Calculated properties

Compound	Theory	Remark	Activation barrier from reactants adsorbed at infinite separation [eV]
reaction HCOOH* + F* → HCOO* + HF* on the Ir(100) surface	optB88-vdW//rev-vdW-DF2	the same calculation in rev-vdW-DF2 missed its lab check; a lower minimum lies just before the saddle; the top lies below the separated reactants or products	-0.02